Computed values

Formula & System & Theory & Remark & Result \\
\hline
zinc-blende SiC & Ta_C, charge +3, Ta relaxed off the site, like an interstitial beside a vacancy, no free-carrier scattering, 1e20 defects/cm³ & PBEsol (partly with r2SCAN force constants) + T-matrix and Boltzmann transport & the same calculation in r2SCAN missed its lab check on dopants that give free carriers; the defect's scattering is probably a little low & mean phonon-defect scattering rate (2 THz) 6.3 ns⁻¹; mean phonon-defect scattering rate (3 THz) 240 ns⁻¹; mean phonon-defect scattering rate (4 THz) 590 ns⁻¹; mean phonon-defect scattering rate (6 THz) 290 ns⁻¹; mean phonon-defect scattering rate (8 THz) 210 ns⁻¹; mean phonon-defect scattering rate (12 THz) 240 ns⁻¹ \\
P in place of one Ni atom in the top plane of the Ni-terminated δ-Ni2Si(100) surface & axes b < a < c & r2SCAN+rVV10 on rescaled rev-vdW-DF2 geometries & the same calculation in rev-vdW-DF2 missed its lab check on pure metals; the clean slab may be magnetic; metastable, as the impurity lies lower away from the site & substitution energy (P taken from gaseous PH3 minus 3/2 H2, Ni returned to ferromagnetic solid Ni) -0.43 eV \\
a-InGaZnO4 cooled at a rate of 270 × 10¹² K/s & Ga atom (bonded to 4 O; 3.05 Å from the defect) at an O vacancy (charge +2; the missing O was bonded to 2 In and 2 Zn; nearest metals Zn at 1.6 Å, Zn at 1.9 Å, In at 2.5 Å, In at 2.6 Å and Ga at 3.0 Å) & LAK on r2SCAN geometries & such values missed their lab check; a learned potential made the glass; includes a lasting rearrangement of the glass & quadrupole coupling C_Q of ⁷¹Ga 12.6 MHz \\
6.25 cat.% La + 6.25 cat.% Y co-doped tetragonal ZrO2 (P42/nmc) with compensating O vacancies on 3.12% of O sites & stress-free, one quasi-random Zr28La2Y2O62 cell & r2SCAN+rVV10 & this method missed its lab check; the polar phase is strongly distorted & energy relative to the polar Pca21 phase -32.1 meV per formula unit \\
near-interfacial V_O in Si0.5Ge0.5(001)/SiO2/HfO2 (Si0.5Ge0.5 pseudomorphic to Si) & 0.3 Å into the Si0.5Ge0.5 from interface 1, the upper (001) face of Si0.5Ge0.5 against SiO2, total charge 0, reaction: Si-Si + H2 → Si-H + H-Si & r2SCAN & one path at one site in one model; not checked against measurements & forward barrier 2.37 eV; reverse barrier 1.50 eV; reaction energy (final less initial state) 0.87 eV \\
gas-phase ion-pair formation e⁻ + InBr3(OMe2) → InBr2(OMe2)⁺ + Br⁻ + e⁻ & - & r2SCAN-D4//ωB97X-D3(BJ) & not checked against measurements & thermochemical threshold energy at 0 K 6.92 eV \\
Si(100)-(2×1) with H-Si-Si-H surface dimers (one H per dimer atom) & reaction Si-H* + MoO2Cl2 → Si-(MoO2Cl2·H)*, 1.18 nm² cell & rev-vdW-DF2//r2SCAN+rVV10 & not checked against measurements & reaction energy (from the separated reactants to the adsorbed products) -0.53 eV \\
Si0.5Ge0.5(100)-(2×1), with one H on each dimer atom & surface Si atom (bonded to H, Si and Ge, and to O of the adsorbate; level with the adsorbate-free surface's top heavy atom) beside reacted Hf(OMe)4 (inserted into a surface Ge-Si bond), coverage 0.82 per nm² & r2SCAN on r2SCAN+rVV10 geometries & one random arrangement of the alloy; other products may be lower & Bader charge of Si (ground state) 1.34 e; Bader charge of Si (with the core hole, counting its charge) 0.59 e \\
gaseous Ag(OH) & name: hydroxosilver & ωB97M-V//ωB97X-D3(BJ) & - & Ag 5s share of the extra electron's orbital in the relaxed anion 74 %; O 2p share of the extra electron's orbital in the relaxed anion 8 %; share of the extra electron's orbital in the relaxed anion that lies outside the free atoms' occupied shells 15 %; root-mean-square radius of the extra electron's orbital in the relaxed anion 2.4 Å \\
gas-phase dissociative ionization e⁻ + CH2Ph → C7H6 (SMILES [CH]c1ccccc1) + H⁺ + 2 e⁻ & parent molecule: benzyl radical & PBE0-D3(BJ)//ωB97X-D3(BJ) & not checked against measurements; a ground state's spin is unsure & thermochemical threshold energy at 0 K 18.23 eV \\
bare Co(0001) & reaction Ru(EtCp)2 → C14H17Ru* + H* (by C-H scission; Ru(EtCp)2 = bis(ethylcyclopentadienyl)ruthenium) at a full inhibitor layer of 3-hexyne (bound by hexyne → C6H9* + ½ H2; 3.4 per nm²), 1.47 nm² cell, gas at 10 Pa & transition-state theory on optB88-vdW//r2SCAN+rVV10 & not checked against measurements; a higher saddle may lie on the way; an unconfirmed saddle; with estimated vibrations & Arrhenius activation energy of the reaction from the adsorbed state (250 °C) 2.01 eV; log10 of the rate constant of the reaction from the adsorbed state in s⁻¹ (250 °C) -6.3; log10 of the reverse rate constant in s⁻¹ (250 °C) 9.7; log10 of the reaction probability per collision (250 °C) -16.9 \\
Ni(EtCp)2 adsorbed on Al/Ni-terminated NiAl(110) & - & detailed balance with unit sticking on optB88-vdW//rev-vdW-DF2 & the same calculation in rev-vdW-DF2 missed its lab check on binding energies & log10 of the desorption rate constant in s⁻¹ (200 °C) 7.5; log10 of the desorption rate constant in s⁻¹ (300 °C) 9.4; log10 of the desorption rate constant in s⁻¹ (400 °C) 10.7 \\